- underdense amorphous InGaZnO$_{4}$ of density 5.24 g/cm³, O atom (bonded to 2 In, 1 Ga and 1 Zn; 3.24 Å from the defect) at an O vacancy (charge 0; the missing O was bonded to 2 In and 1 Ga; nearest metals In at 1.7 Å, In at 1.8 Å, Ga at 2.2 Å, Ga at 2.9 Å and In at 3.4 Å): r²SCAN (remark: such values missed their lab check; a learned potential made the glass) C_Q (e²qQ/h) of ¹⁷O -1.74 MHz, EFG asymmetry parameter η 0.51